Stillinger-Weber (force field) predicts that ZnCd4S4Se in P1, No. 1 has a volume of 24 Å^3/atom. DFT (PBEsol) predicts that the point defect N_C (site 2 of 2) in Ti4GaC3 MAX phase (5.56% N doping) has a density of states N(E) averaged over approximately EF ± 0.4 eV of 0.272 states/eV per atom. r2SCAN+SOC gives the (100) surface of Ca2Ag in I4/mmm (9.2 Å film) a work function Φ of 3.1 eV. DFT (PBEsol) gives the point defect V_Ge⁰ (site 1 of 8) in Sn5Ge8Si in Cm, No. 8 (42-site supercell) an average displacement of first-nearest-neighbor atoms away from the defect site of -0.452 Å and a largest host-atom relaxation distance of 0.500 Å. r2SCAN0 gives MgHgPbGeAs4 in C2, No. 5 (remark: doubtful: the run may have ended in a false, metastable or unconverged electronic or spin state) a calculated electronic band gap of 0.3 eV. HSE06 hybrid DFT predicts that the (11-20) facet of Ba2Pt6AlP in R-3m, No. 166 (film thickness 13.1 Å) (remark: doubtful: it includes the strain energy of another functional's geometry) has a specific surface energy of 1.0 J/m2. r2SCAN+D3(BJ) gives AgSn in I4/m, No. 87 a density of states N(E) averaged over approximately EF ± 0.2 eV of 0.362 states/eV per atom. HISS predicts that the (001) facet of thallium astatide in Fm-3m, No. 225 (film thickness 14.0 Å) has an IP of 5.7 eV. HSE03 predicts that the (11-20) facet of Ir3Pt in R-3m, No. 166 (film thickness 5.5 Å) has a calculated electronic band gap of 0.0 eV. DFT (PBEsol) predicts that the point defect Pb_Sn in La9AlSn2 in P4/mmm, No. 123 (1 out of 4) has a density of states N(E) averaged over approximately EF ± 0.4 eV of 1.180 states/eV per atom. DFT (PBEsol) gives the (110) facet of Hf4Pd in I4/mmm, No. 139 (film thickness 4.5 Å) a work function Φ of 4.0 eV. SevenNet-l3i5 (machine-learned potential) predicts that the (100) surface of HfGeTe in P4/nmm (7.7 Å film) has a specific surface energy of 1.0 J/m2. r2SCAN+rVV10 gives the (100) facet of Mg2SnSiP4 in I-4, No. 82 (film thickness 5.8 Å) an IP of 5.0 eV. DFT (PBEsol) gives the point defect V_Sr⁰ (9-fold site) in Sr2Ir2InSi in P4mm, No. 99 (24-atom host supercell, chemical potentials taken from the elemental phases) a formation energy E_f of 1.7 eV. DFT-LDA gives the point defect B_i⁰ in Zr6N2O in Pnnm, No. 58 (36-site supercell) a density of states N(E) averaged over approximately EF ± 0.4 eV of 0.642 states/eV per atom. DFT (PBEsol) predicts that SnGe3Si9C in Cm, No. 8 has a volume of 20 Å^3/atom.